Computed values

cubic Pd3In (space group Pm-3m, no. 221) by r2SCAN+rVV10 → DOS near E_F (about ±0.2 eV) 0.753 states/eV per atom, average electron speed at the Fermi level 3.727 10⁵ m/s
Pt3Rh (space group Pm-3m) by r²SCAN → formation enthalpy -0.01 eV per atom
monoclinic Cs4AuCuAs2 (space group C2/m, no. 12) by PBEsol+D3(BJ) → volume per atom 30.5 A^3/atom
orthorhombic LaAg (space group Cmcm, no. 63) by BEEF-vdW → formation enthalpy -0.25 eV per atom
B1 indium(III) phosphide, uniaxial [111] strain of -1.5% by PET-OMat-S (machine-learned potential) → lowest optical phonon frequency at Γ (imaginary shown as negative) 135.5 cm-1
rhombohedral V2RhC (space group R-3m, no. 166) by r²SCAN → volume per atom 11.4 A^3/atom
monoclinic Mg2AgInS4 (space group Cm, no. 8) by PBEsol → bulk elastic modulus 55 GPa
tetragonal MgIn2SiN4 (space group I-42m, no. 121) by r2SCAN+D3(BJ)-ATM → formation enthalpy -0.72 eV per atom
trigonal TiTa2CN2 (space group P-3m1, no. 164) by PET-OMAD-S (machine-learned potential) (remark: without LO-TO splitting) → maximum zone-center phonon frequency (no LO-TO splitting) 692 cm-1
trigonal ordered In0.25Al0.75P (space group P3m1, no. 156), shear strain of +2.25% between the [0001] and [1-100] directions by PBEsol → calculated direct band gap 1.627 eV
rhombohedral Hf3TaTi6Ir2 (space group R3m, no. 160) by MACE-MPA-0 (machine-learned potential) → volume per atom 17.8 A^3/atom
orthorhombic Ba2CdSb2 (space group Cmc2_1, no. 36) by B3LYP+SOC → volume per atom 40.4 A^3/atom
Li2PbBr4 (space group C2/m) by rev-vdW-DF2 → m_e* 0.40 m0
tetragonal ordered Sc0.75In0.25N (space group I4/mmm, no. 139), uniaxial [001] strain of -1% by HSE06 → calculated energy band gap 1.64 eV
trigonal Cd3SSeTe (space group P3m1, no. 156) by r²SCAN → lowest optical phonon frequency at Γ (imaginary shown as negative) 27.21 cm-1, lattice thermal conductivity (κ_xx + κ_yy + κ_zz)/3 at 300 K 4.510 W/(m·K), basal-plane (⊥ c) lattice thermal conductivity at T = 300 K 4.567 W/(m·K), c-axis lattice thermal conductivity at 300 K 4.395 W/(m·K), average lattice thermal conductivity of the isotopically pure crystal at 300 K 4.574 W/(m·K)
trigonal Cu2Sn (space group P-3m1, no. 164), constrained to the Cu2Al lattice by PBEsol+D3 → DOS near E_F (about ±0.2 eV) 0.290 states/eV per atom